First-principles data

PBE predicts that neutral interstitial carbon in rock-salt TaC (32-atom cell) has a maximum displacement of a host atom from its unrelaxed position of 0.348 angstrom. PBEsol gives the (11-20) facet of MgPbO3 (R3c) (8.1 Å film) a surface energy of 1.19 J/m^2. HSE06 predicts that a sheet of GeBi2Te4 (R3m) (1 layer) (remark: doubtful) has an electron affinity χ of 4.24 eV. Experiment gives the (001) surface of Cu (Fm-3m) a work function of 4.59 eV (fcc, single crystal, (001) face). PBE predicts that the (001) facet of Cu (14.5 Å film) has an electron work function of 4.51 eV. PBE gives InAlSe3 (R32) (remark: doubtful) a single-crystal elastic constant C44 of 19.32 GPa, a νH of 0.337, a longitudinal acoustic velocity (polycrystalline average) of 4.255 km/s, a polycrystalline transverse sound velocity of 2.111 km/s and a θD from elastic constants of 245.1 K. PBE+D3(BJ) predicts that a 2D slab of ScNbSe4 (P2/m) (1 layer) has a formation energy per atom of -0.97 eV per atom. When La2O3 (P-3m1) is measured, the formation enthalpy is -447 kcal/mol, or -3.88 eV/atom (298 K). WC predicts that hexagonal La2O3 (remark: doubtful: it includes the strain energy of another functional's geometry) has a formation energy per atom of -3.57 eV per atom. PBE+D3(BJ) gives a 2D slab of TiSnSe4 (C2/m) (3 layers) a mean NN distance of 2.592 angstrom, a vertical height h between the lowest and highest atoms of 15.18 angstrom and a mean interlayer distance of 5.987 angstrom. PBEsol predicts that the (10-10) facet of ordered Cs0.5Rb0.5Cl (P-3m1) (4.0 Å film) has an electron affinity χ of 1.47 eV. HSE06@PBE gives the (100) facet of ordered In0.5Ga0.5S (Pmn21) (5.7 Å film) a calculated direct gap Eg,dir of 1.661 eV. PBE gives the (11-20) facet of ZnSnAs2 (P3m1) (8.4 Å film) an electron affinity χ of 4.40 eV. MACE-MPA-0 (machine-learned potential) predicts that a neutral Si vacancy (next to 6 Hf and 2 Si) in C49 HfSi2 (Cmcm) (30-atom cell, Hf-rich) has a formation enthalpy of 0.14 eV. PBE predicts that a substitutional chlorine impurity at the sulfur site in Cu2S (I41/amd) (under +0.75% of biaxial strain in the (001) plane, 1 in 8) (remark: doubtful: it includes the strain energy of another functional's geometry) has a substitutional energy of 1.08 eV. PBEsol predicts that a substitutional scandium impurity at the aluminum site (site 2 of 2) in InGa3Al2N6 (Pm) (1 in 4) has a substitutional energy of -0.11 eV. PBE gives the (100) facet of ordered Hf0.5Ti0.5O2 (C2/m) (10.0 Å film) an ionization potential (IP) of 5.96 eV. r²SCAN gives neutral interstitial carbon in GeSi4C (P3m1) (24-atom cell, from the pure elements) a formation enthalpy of 2.58 eV. rSCAN gives the (110) facet of CsCl-type LiAg (Pm-3m) (13.5 Å film) (remark: doubtful: it includes the strain energy of another functional's geometry) a surface energy of 0.64 J/m^2. PBE gives neutral interstitial chromium in CrF3 (R-3c) (32-atom cell, F-rich) a formation enthalpy of 13.04 eV. r²SCAN gives the (100) facet of ZnSiO3 (C2/m) (11.8 Å film) an electron affinity χ of 4.62 eV. r2SCAN+rVV10 predicts that the (110) surface of B2 CoGa (Pm-3m) (12.2 Å film) has an electron work function of 4.96 eV. PBE gives the (11-20) surface of NaBeAs (P63/mmc) (5.7 Å film) a surface energy of 1.01 J/m^2. PBE predicts that a substitutional vanadium impurity at the silicon site (site 1 of 2) in GeSi2N4 (Cc) (1 in 8) has a calculated maximum gap around the Fermi energy of 1.401 eV and a calculated highest occupied to lowest unoccupied eigenvalue gap of 0.420 eV. PBE gives Y2Sc2AlN5 (Cm) a lattice parameter along the a axis of 10.76 angstrom, a length of lattice vector b of 3.236 angstrom and a lattice parameter c of 8.044 angstrom. LDA gives a (111) film of Sc (about 8 Å thick, with Zr for the outermost Sc) a calculated Eg of 0.00 eV.